First-principles data

r2SCAN+rVV10//rev-vdW-DF2 gives the reaction Ru(dmbd)(CO)3* → Ru(dmbd)(CO)2* + CO* on Ru(0001) precovered with 7.5 H per nm² (1.59 nm² cell, dmbd: 2,3-dimethylbutadiene) (remark: the same calculation in rev-vdW-DF2 missed its lab check on clean surfaces' barriers; a ligand is bound by another atom than usual) a transition-state energy relative to the adsorbed reactant of 0.32 eV. optB88-vdW//rev-vdW-DF2 gives BH3* → BH2* + H* on Mo(110) precovered with 10.7 O/nm² (1.12 nm² cell) (remark: the same calculation in rev-vdW-DF2 missed its lab check on clean surfaces' barriers; the layer has a lower arrangement that the search missed; the barrier may be far too high, as the path may not begin at the reactant's lowest pose; the layer rearranges into a higher form than its reference, and a lower one may exist; the barrier may be too low, as DFT didn't follow the whole path) a transition-state energy relative to the adsorbed reactant of 0.76 eV and a change in transition-state energy from the clean surface, with both energies relative to the gas of 1.29 eV.